First-principles data

AM05 run on Y3Sb2Te [P-3m1] (remark: doubtful: it includes the strain energy of another functional's geometry) finished: energy of formation = -1.3 eV per atom
LDA run on RhPdP [#129] finished: energy of formation = -0.6 eV per atom
OFR2 run on TiAu2 [#191] finished: energy of formation = -0.3 eV per atom
PBEsol run on Co5Pd2Ni [R3m] finished: energy of formation = 0.1 eV per atom
PET-OMat-S (machine-learned potential) run on Sc3Ir2Zn [#123] finished: energy of formation = -0.8 eV per atom
r2SCAN run on Mg2Pt5P2 [#123] finished: energy of formation = -0.7 eV per atom
r2SCAN run on CdZnSiO4 [P2/m] finished: energy of formation = -2.0 eV per atom
r2SCAN+D3(BJ) run on In5P3As2 [C2] (remark: doubtful: it includes the strain energy of another functional's geometry) finished: energy of formation = -0.4 eV per atom
LDA run on Mn2Ta2CSi2 [#139] finished: energy of formation = -0.4 eV per atom
rev-vdW-DF2 run on PtVMoS6 [Cm] finished: energy of formation = -0.7 eV per atom
r2SCAN run on Sn4PbCdSe6 [C2/m] finished: energy of formation = -0.5 eV per atom
r2SCAN+rVV10 run on beryllium silicon nitride [#29] (remark: doubtful: it includes the strain energy of another functional's geometry) finished: energy of formation = -1.4 eV per atom
r2SCAN run on CsLiTeBr4Cl2 [#5] finished: energy of formation = -1.3 eV per atom
HSE06 run on Ca3Zn2CdS3Se3 [Cm] finished: energy of formation = -1.4 eV per atom
r2SCAN run on PdPtBi2O8 [#10] (remark: doubtful: it includes the strain energy of another functional's geometry) finished: energy of formation = -0.8 eV per atom
SOGGA run on Ca2MgHgP4 [I-4m2] (remark: doubtful: it includes the strain energy of another functional's geometry) finished: energy of formation = -0.5 eV per atom